DFT results

1. Ta2AlC MAX phase in P63/mmc: r2SCAN phonon-limited resistivity at 300 K along the best direction 9.69 μΩ cm
2. L10 CoNi: PBEsol phonon-limited resistivity at 300 K along the best direction 1.86 μΩ cm, mean spin polarisation of a current that phonons alone scatter 86 %, size of the mean spin polarisation of a current that phonons alone scatter 86 %, largest spin polarisation along any direction of a current that phonons alone scatter 87 %
3. Ti3C2 in Immm: PBEsol phonon-limited resistivity at 300 K along the best direction 15.53 μΩ cm, ratio of the highest to the lowest resistivity by direction 1.86, phonon-limited resistivity at 77 K by Ziman's formula 1.02 μΩ cm, rise of the phonon-limited resistivity with temperature at 300 K 0.49 % per K, Drude lifetime of the electrons at 300 K 16.5 fs, plasma energy in PBEsol 3.94 eV
4. tetragonal SrGa$_{4}$ in I4/mmm, No. 139: PBEsol phonon-limited resistivity at 300 K along the best direction 14.25 μΩ cm, ratio of the highest to the lowest resistivity by direction 2.78, phonon-limited resistivity at 77 K by Ziman's formula 3.48 μΩ cm, rise of the phonon-limited resistivity with temperature at 300 K 0.35 % per K, Drude lifetime of the electrons at 300 K 12.1 fs, plasma energy in PBEsol 4.72 eV
5. 1T-HfTe$_{2}$: PBEsol phonon-limited resistivity at 300 K along the best direction 49.54 μΩ cm, ratio of the highest to the lowest resistivity by direction 2.35, phonon-limited resistivity at 77 K by Ziman's formula 12.36 μΩ cm, rise of the phonon-limited resistivity with temperature at 300 K 0.35 % per K, Drude lifetime of the electrons at 300 K 9.4 fs, plasma energy in PBEsol 2.91 eV
6. cubic Ca$_{2}$MgCd in Fm$\bar{3}$m, No. 225: PBEsol phonon-limited resistivity at 300 K along the best direction 12.92 μΩ cm, ratio of the highest to the lowest resistivity by direction 1.00, phonon-limited resistivity at 77 K by Ziman's formula 2.54 μΩ cm, rise of the phonon-limited resistivity with temperature at 300 K 0.35 % per K, Drude lifetime of the electrons at 300 K 13.1 fs, plasma energy in PBEsol 5.37 eV
7. hexagonal YScAu$_{2}$Si$_{2}$ in P$\bar{6}$m2, No. 187: PBEsol phonon-limited resistivity at 300 K along the best direction 34.04 μΩ cm, ratio of the highest to the lowest resistivity by direction 2.50, resistivity at 300 K of a square wire 8 nm wide 94.4 μΩ cm
8. cubic LiNiBeSi in F$\bar{4}$3m, No. 216: PBEsol phonon-limited resistivity at 300 K along the best direction 7.93 μΩ cm, ratio of the highest to the lowest resistivity by direction 1.00, phonon-limited resistivity at 77 K by Ziman's formula 0.67 μΩ cm, rise of the phonon-limited resistivity with temperature at 300 K 0.42 % per K, Drude lifetime of the electrons at 300 K 12.3 fs, plasma energy in PBEsol 7.08 eV
9. orthorhombic Sr$_{2}$MgPt$_{2}$ in Immm, No. 71: PBEsol phonon-limited resistivity at 300 K along the best direction 9.93 μΩ cm, ratio of the highest to the lowest resistivity by direction 1.78, phonon-limited resistivity at 77 K by Ziman's formula 2.38 μΩ cm, rise of the phonon-limited resistivity with temperature at 300 K 0.35 % per K, Drude lifetime of the electrons at 300 K 20.2 fs, plasma energy in PBEsol 4.53 eV
10. hexagonal RbThAu$_{4}$ in P6/mmm, No. 191: PBEsol phonon-limited resistivity at 300 K along the best direction 12.68 μΩ cm, ratio of the highest to the lowest resistivity by direction 19.05, phonon-limited resistivity at 77 K by Ziman's formula 4.24 μΩ cm, rise of the phonon-limited resistivity with temperature at 300 K 0.34 % per K, Drude lifetime of the electrons at 300 K 13.2 fs, plasma energy in PBEsol 4.47 eV
11. Rh3In2S2 in R-3m: PBEsol phonon-limited resistivity at 300 K along the best direction 54.25 μΩ cm, ratio of the highest to the lowest resistivity by direction 1.18, phonon-limited resistivity at 77 K by Ziman's formula 10.24 μΩ cm, rise of the phonon-limited resistivity with temperature at 300 K 0.36 % per K, Drude lifetime of the electrons at 300 K 8.9 fs, plasma energy in PBEsol 3.03 eV
12. Ti2SnC MAX phase in P63/mmc: PBEsol phonon-limited resistivity at 300 K along the best direction 10.78 μΩ cm, ratio of the highest to the lowest resistivity by direction 2.28, phonon-limited resistivity at 77 K by Ziman's formula 1.30 μΩ cm, rise of the phonon-limited resistivity with temperature at 300 K 0.422 % per K, Drude lifetime of the electrons at 300 K 18.1 fs, plasma energy in PBEsol 4.52 eV
13. hexagonal MgB in P6$_{3}$/mmc, No. 194: r2SCAN phonon-limited resistivity at 300 K along the best direction 5.84 μΩ cm, ratio of the highest to the lowest resistivity by direction 1.83, phonon-limited resistivity at 77 K by Ziman's formula in r2SCAN 0.30 μΩ cm, rise of the phonon-limited resistivity with temperature at 300 K in r2SCAN 0.56 % per K, Drude lifetime of the electrons at 300 K in r2SCAN 25.6 fs, plasma energy in r2SCAN 5.26 eV
14. tetragonal KGa$_{2}$Al$_{2}$ in I4/mmm, No. 139: r2SCAN phonon-limited resistivity at 300 K along the best direction 10.02 μΩ cm, ratio of the highest to the lowest resistivity by direction 4.71, phonon-limited resistivity at 77 K by Ziman's formula in r2SCAN 1.87 μΩ cm, rise of the phonon-limited resistivity with temperature at 300 K in r2SCAN 0.37 % per K, Drude lifetime of the electrons at 300 K in r2SCAN 15.2 fs, plasma energy in r2SCAN 4.87 eV
15. tetragonal Sc$_{2}$RuAg$_{3}$ in P4/mmm, No. 123: r2SCAN phonon-limited resistivity at 300 K along the best direction 6.65 μΩ cm, ratio of the highest to the lowest resistivity by direction 2.36, phonon-limited resistivity at 77 K by Ziman's formula in r2SCAN 2.01 μΩ cm, rise of the phonon-limited resistivity with temperature at 300 K in r2SCAN 0.35 % per K, Drude lifetime of the electrons at 300 K in r2SCAN 18.4 fs, plasma energy in r2SCAN 4.96 eV
16. LiLaBi2 in P4/nmm: PBEsol phonon-limited resistivity at 300 K along the best direction 20.82 μΩ cm, ratio of the highest to the lowest resistivity by direction 4.90, phonon-limited resistivity at 77 K by Ziman's formula 6.17 μΩ cm, rise of the phonon-limited resistivity with temperature at 300 K 0.34 % per K, Drude lifetime of the electrons at 300 K 8.9 fs, plasma energy in PBEsol 4.39 eV
17. tetragonal Ni$_{2}$AlSi in P4/mmm, No. 123: PBEsol phonon-limited resistivity at 300 K along the best direction 7.59 μΩ cm, ratio of the highest to the lowest resistivity by direction 1.22, phonon-limited resistivity at 77 K by Ziman's formula 1.15 μΩ cm, rise of the phonon-limited resistivity with temperature at 300 K 0.37 % per K, Drude lifetime of the electrons at 300 K 15.8 fs, plasma energy in PBEsol 6.19 eV
18. L12 NbRh$_{3}$: PBEsol phonon-limited resistivity at 300 K along the best direction 8.11 μΩ cm, ratio of the highest to the lowest resistivity by direction 1.00, resistivity at 300 K of a square wire 8 nm wide 19.3 μΩ cm
19. hexagonal Li$_{7}$B$_{2}$ in P$\bar{6}$m2, No. 187: PBEsol phonon-limited resistivity at 300 K along the best direction 10.68 μΩ cm, ratio of the highest to the lowest resistivity by direction 3.92, phonon-limited resistivity at 77 K by Ziman's formula 1.56 μΩ cm, rise of the phonon-limited resistivity with temperature at 300 K 0.42 % per K, Drude lifetime of the electrons at 300 K 12.4 fs, plasma energy in PBEsol 5.27 eV
20. LaScSiH in I4/mmm: r2SCAN phonon-limited resistivity at 300 K along the best direction 31.59 μΩ cm, ratio of the highest to the lowest resistivity by direction 2.21, phonon-limited resistivity at 77 K by Ziman's formula in r2SCAN 6.51 μΩ cm, rise of the phonon-limited resistivity with temperature at 300 K in r2SCAN 0.39 % per K, Drude lifetime of the electrons at 300 K in r2SCAN 20.1 fs, plasma energy in r2SCAN 2.21 eV
21. tetragonal Ta$_{2}$Se in P4/nmm, No. 129: PBEsol phonon-limited resistivity at 300 K along the best direction 81.06 μΩ cm, ratio of the highest to the lowest resistivity by direction 1.63, resistivity at 300 K of a square wire 8 nm wide 112.1 μΩ cm
22. tetragonal Hf$_{2}$Si in I4/mcm, No. 140: PBEsol phonon-limited resistivity at 300 K along the best direction 13.35 μΩ cm, ratio of the highest to the lowest resistivity by direction 2.52, resistivity at 300 K of a square wire 8 nm wide 20.8 μΩ cm
23. hexagonal La$_{2}$Ir$_{2}$Br in P$\bar{6}$m2, No. 187: r2SCAN phonon-limited resistivity at 300 K along the best direction 104.03 μΩ cm
24. hexagonal Pd$_{2}$InSb in P$\bar{6}$m2, No. 187: PBEsol phonon-limited resistivity at 300 K along the best direction 11.19 μΩ cm, ratio of the highest to the lowest resistivity by direction 2.63, phonon-limited resistivity at 77 K by Ziman's formula 3.01 μΩ cm, rise of the phonon-limited resistivity with temperature at 300 K 0.34 % per K, Drude lifetime of the electrons at 300 K 8.2 fs, plasma energy in PBEsol 6.52 eV